Computed values

r2SCAN gives CaSbZn (#194) a density of 5.09 g cm⁻³, a ΔE vs. competing phases of 19 meV atom⁻¹, a crystal binding energy relative to isolated atoms of 2.82 eV per atom and a Fermi-level density of states of 0.03 per eV per atom. r2SCAN gives N5Sc3Ti2 (#166) a density of 4.76 g cm⁻³, a ΔE vs. competing phases of 2 meV atom⁻¹, a crystal binding energy relative to isolated atoms of 6.63 eV per atom and a Fermi-level density of states of 0.27 per eV per atom. r2SCAN+rVV10 gives KO2Sb (#15) a density of 4.43 g cm⁻³, a ΔE vs. competing phases of -34 meV atom⁻¹ and a crystal binding energy relative to isolated atoms of 4.05 eV per atom. r2SCAN gives GeInPd5 (#129) a density of 10.59 g cm⁻³, a ΔE vs. competing phases of 18 meV atom⁻¹, a crystal binding energy relative to isolated atoms of 4.33 eV per atom and a Fermi-level density of states of 0.34 per eV per atom. r2SCAN gives NbO10P3 (#2) a density of 2.84 g cm⁻³, a ΔE vs. competing phases of 30 meV atom⁻¹ and a crystal binding energy relative to isolated atoms of 5.60 eV per atom. r2SCAN+rVV10 predicts that copper antimony diselenide (#36) has a density of 5.87 g cm⁻³, a ΔE vs. competing phases of 36 meV atom⁻¹ and a crystal binding energy relative to isolated atoms of 3.29 eV per atom. Experimentally, NbO4Sb (Pna21) has a density of 5.68 g/cm³ (stibiocolumbite). r2SCAN gives stibiocolumbite (NbO4Sb) a density of 5.66 g cm⁻³, a ΔE vs. competing phases of -32 meV atom⁻¹ and a crystal binding energy relative to isolated atoms of 5.69 eV per atom. r2SCAN predicts that rhodium dihydride (#186) has a density of 8.44 g cm⁻³, a ΔE vs. competing phases of 54 meV atom⁻¹, a crystal binding energy relative to isolated atoms of 3.34 eV per atom and a Fermi-level density of states of 0.25 per eV per atom. r2SCAN predicts that lithium nitridotungstate (#137) has a density of 4.33 g cm⁻³, a ΔE vs. competing phases of -233 meV atom⁻¹ and a crystal binding energy relative to isolated atoms of 4.24 eV per atom. r2SCAN gives Zr3Nb2Si3B (P63/mcm) a density of 6.28 g cm⁻³, a ΔE vs. competing phases of 38 meV atom⁻¹, a crystal binding energy relative to isolated atoms of 6.46 eV per atom and a Fermi-level density of states of 0.29 per eV per atom. Measurements on KBO2 (R-3c) find a density of 2.3 g/cm³ (298 K). r2SCAN+rVV10 gives potassium metaborate (#167) a density of 2.47 g cm⁻³, a ΔE vs. competing phases of -44 meV atom⁻¹ and a crystal binding energy relative to isolated atoms of 5.73 eV per atom. r2SCAN gives CdK5P2 (#164) a density of 1.88 g cm⁻³, a crystal binding energy relative to isolated atoms of 1.89 eV per atom and a Fermi-level density of states of 0.221 per eV per atom.